{"compound": "SrY2F8", "space_group": "P4/mmm", "method": "SevenNet-l3i5 (machine-learned potential)", "C44 [GPa]": 28.08, "Poisson's ratio (Voigt–Reuss–Hill average)": 0.272, "longitudinal sound speed in the polycrystalline material [km/s]": 5.495, "isotropic aggregate VS [km/s]": 3.075, "Debye temperature ΘD from the average sound velocity [K]": 404.5}
{"compound": "Ag7AuIn2Sb", "space_group": "Cm", "method": "rMS-RPBEl", "electronic density of states near the Fermi level (within about 0.4 eV) [states/eV per atom]": 0.297}